formula & symmetry & case & theory & remark & result \\
\hline
unsupported 6-cation-layer HfO₂ (010) slab cleaved from the monoclinic P21/c phase & - & after adsorption of 3 H₂O per 26 Å² on each of the two surfaces & one-shot HSE06 on r2SCAN+rVV10 orbitals and geometries & the same calculation in r2SCAN+rVV10 missed its lab check & surface formation energy (mean of both faces, relative to the crystal and free H2O at 0 K) -0.41 J/m2; [E(slab + n H₂O) − E(bare slab) − n E(H₂O)]/n -1.010 eV \\
freestanding (101)-oriented nonpolar Pbcn Hf₀.₅Zr₀.₅O₂ thin film with a thickness of 8 cation layers & - & indices defined for lattice constants 4.9, 5.7, 5.2 Å, hafnium and zirconium occupying alternate planes, nothing adsorbed & r2SCAN on r2SCAN+rVV10 geometries & not checked against measurements; it may have no barrier to the lower form; only metastable & surface formation energy (mean of both faces) 1.60 J/m2; energy difference E − E_m (m: bulk monoclinic P21/c phase) 618.9 meV per cation; unsigned vacuum potential jump ΔV_vac between opposite faces 0.92 eV \\
unsupported 8-cation-layer ZrO₂ (110) slab cleaved from the monoclinic P21/c phase & - & after adsorption of 1 H₂O per 39 Å² on each of the two surfaces & PBEsol on r2SCAN+rVV10 geometries & the same calculation in r2SCAN+rVV10 missed its lab check & surface formation energy (mean of both faces, relative to the crystal and free H2O at 0 K) 0.66 J/m2; [E(slab + n H₂O) − E(bare slab) − n E(H₂O)]/n -1.726 eV \\
orthorhombic Ni₂Si (102) surface & Pnma, no. 62 & outer planes as cut: Si/Si/Si/Ni at depths of 0.0/0.1/0.2/0.4 Å, axes: 5.0 × 3.7 × 7.0 Å & rev-vdW-DF2 & not checked against measurements & surface formation energy (at mid-range chemical potentials) 2.22 J/m2; surface formation energy (Si-poor limit) 2.37 J/m2; surface formation energy (Si-rich limit) 2.07 J/m2 \\